## tetragonal SnGa3Cu4La2 (P-4m2), neutral tin on the gallium site (Sn_Ga) (4-fold site), 30-site supercell
r²SCAN results
DOS near E_F (about ±0.4 eV): 0.496 states/eV per atom

## monoclinic Cu3Pt2 (C2/m), cobalt atom occupying a platinum lattice site (Co_Pt), 1-in-12 replacement
r²SCAN+rVV10 results
DOS near E_F (about ±0.4 eV): 0.529 states/eV per atom
spin polarisation of the electronic states near the Fermi level: -8.80 %
M_tot per cell: 2.623 Bohr magnetons
largest local spin magnetic moment μ_spin: 2.162 Bohr magnetons